formula & case & functional & remark & result \\
\hline
interstitial N at the coincidence interface of Al3Sc(111) with Ta-terminated WC-type TaN(0001) & one solute atom per 0.87 nm², matched at 1:4 surface cells, rotated by 0°, TaN strained by -1.6% and -1.6% & DFT-r2SCAN & not checked against measurements; an idealized interface, with no sites tried inside the TaN; the host has moments that may be an artifact; the conductor would break within itself first & EFS^seg, bulk Al3Sc interstitial site to TaN fracture surface (negative if bound) -2.17 eV \\
interstitial C at the coincidence interface of Al3Sc(111) with Ti(0001) & one solute atom per 0.87 nm², matched at 1:4 surface cells, rotated by 0°, Ti strained by -1.6% and -1.6% & DFT-r2SCAN & not checked against measurements; an idealized interface, with no sites tried inside the Ti; a lower, rearranged form isn't counted; the conductor would break within itself first & bulk-to-free-surface segregation energy of an interstitial solute, bulk Al3Sc to Al3Sc fracture surface (negative ⇒ segregation favoured) -0.63 eV \\